First-principles data

r2SCAN+rVV10 gives a surface Zr atom (bonded to 6 O, and to S of the adsorbate; 1.2 Å below the adsorbate-free surface's top heavy atom) beside reacted HexSH (split into C6H13S (on Zr) and H (on O)) on hydroxylated monoclinic ZrO₂(-111) surface (4.5 bridging OH/nm²) (adsorbed at a surface density of 0.75 × 10¹⁴ per cm²) (remark: other products may be lower) a smallest bonded Zr–O distance of 2.09 Å, a distance from Zr to its farthest bonded O neighbor of 2.27 Å and a length of the Zr-S bond to the adsorbed species of 2.66 Å.